Computed values

orthorhombic La$_{2}$In$_{2}$Ge (space group #63); DFT (r2SCAN); N(E) within ~0.2 eV of E$_{F}$ 0.554 states/eV per atom
monoclinic Ta$_{2}$V$_{4}$FeIr (space group #6), -0.5% uniaxial strain along [010]; PET-OMat-S (machine-learned potential); E$_{strain}$ 0.376 meV atom⁻¹; uniaxial stress (tension positive) -1.650 GPa
monoclinic Si$_{2}$GeC$_{3}$ (space group #8), -0.8% biaxial strain in the (100) plane; DFT (r2SCAN); hole conductivity effective mass (directional harmonic mean) 0.619 m0; E$_{strain}$ 2.673 meV atom⁻¹; half-trace of the in-plane stress tensor (compression negative) -4.828 GPa
hexagonal Zr$_{3}$Rh$_{2}$Ga$_{4}$ (space group #174), at 16 GPa; DFT (PBEsol); cell volume per atom 15.4 Å³ per atom
rhombohedral Y$_{3}$N$_{2}$ (space group #166); MACE-MPA-0 (machine-learned potential) (remark: doubtful: the cell is unstable against strain in DFT); isotropic shear modulus μ (Hill approximation) 37.97 GPa; aggregate Young's modulus Y (VRH) 98.26 GPa; elastic stiffness constant C$_{11}$ 196.3 GPa; elastic stiffness constant C$_{12}$ 42.83 GPa; elastic stiffness constant C$_{13}$ 22.12 GPa; elastic stiffness constant C$_{33}$ 156.3 GPa
monoclinic Cs$_{2}$RbKCd$_{4}$P$_{4}$ (space group #12), +1% biaxial strain in the (010) plane; DFT (r2SCAN); electron band mass 0.08 m0
monoclinic MnCo$_{4}$Pd (space group #10); N12; net magnetic moment μ 1.71 μB/atom
tetragonal Pd$_{20}$AgAu$_{3}$ (space group #139), +0.8% uniaxial strain along [110]; DFT (r2SCAN); cell volume per atom 15.3 Å³ per atom
AlGa3AsSb3 (space group P3m1); PET-OMat-S (machine-learned potential); incompressibility 47 GPa
Ba5CuZn4 (space group P4/mmm); PET-MAD-S 1.6 (machine-learned potential); enthalpy of formation -0.14 eV/atom
cubic CoNi$_{5}$O$_{8}$ (space group #216), -2% biaxial strain in the (111) plane; DFT (PBEsol) (remark: doubtful); net magnetic moment μ 0.07 μB/atom
orthorhombic Ag$_{2}$Al (space group #63); DFT (PBEsol); incompressibility 116 GPa
tetragonal RbNa$_{2}$VO$_{4}$ (space group #121); PET-MAD-S 1.6 (machine-learned potential); cell volume per atom 15.6 Å³ per atom
orthorhombic Zn$_{2}$Ge$_{2}$PAs$_{3}$ (space group #38); hybrid DFT (HSE06) (remark: doubtful: it includes the strain energy of another functional's geometry); energy relative to the ordered C2 structure 79.95 meV atom⁻¹
CoNi2Hg (space group P4/mmm); PET-OMat-S (machine-learned potential); isotropic shear modulus μ (Hill approximation) 44.66 GPa; aggregate Young's modulus Y (VRH) 121.4 GPa; elastic stiffness constant C$_{11}$ 197.6 GPa; elastic stiffness constant C$_{12}$ 115.9 GPa; elastic stiffness constant C$_{13}$ 128.7 GPa; elastic stiffness constant C$_{33}$ 158.9 GPa
monoclinic AlBNP (space group #12), at 5 GPa; DFT-LDA; electron band mass 0.47 m0
CdCl2-type CoCl$_{2}$ (space group #166); r²SCAN+rVV10; incompressibility 30 GPa [observed: bulk modulus = 22.9 GPa]
rhombohedral CsFeF$_{6}$ (space group #148); DFT (PBEsol); Debye temperature derived from elastic moduli 165.5 K
tetragonal Mg$_{2}$ZrTiPt$_{4}$Bi$_{4}$ (space group #82); DFT (r2SCAN); cell volume per atom 22.3 Å³ per atom
Ba2Pt2Au2BiAsP2 (space group P4mm); MACE-MPA-0 (machine-learned potential); isotropic shear modulus μ (Hill approximation) 28.37 GPa; aggregate Young's modulus Y (VRH) 75.82 GPa; ν$_{H}$ 0.336; v$_{L}$ (polycrystal) 3.352 km/s; polycrystalline transverse sound velocity 1.665 km/s; Debye temperature derived from elastic moduli 196.2 K
rhombohedral Sn$_{2}$Ge$_{3}$SSe$_{4}$ (space group #160); mBEEF; electron band mass 0.38 m0
tetragonal Sc$_{3}$Ru$_{2}$Ga (space group #123), +1% biaxial strain in the (001) plane; TM; cell volume per atom 17.2 Å³ per atom
orthorhombic Cd$_{3}$GeS$_{3}$Te (space group #38), -3% biaxial strain in the (001) plane; hybrid DFT (HSE06); cell parameter a 4.040 Å; cell parameter along the b axis 9.131 Å; length of lattice vector c 11.37 Å; ρ$_{calc}$ 5.017 g/cc; average distance from each atom to its closest neighbor 2.571 Å; shortest bond length from Te to its first coordination sphere 2.772 Å
orthorhombic RhCo$_{3}$ (space group #44); PBEsol+DMFT; largest screened d-shell local moment in the paramagnetic phase 0.749 Bohr magnetons; largest instantaneous d-electron local moment 1.636 Bohr magnetons; quasiparticle mass enhancement 1/Z 2.055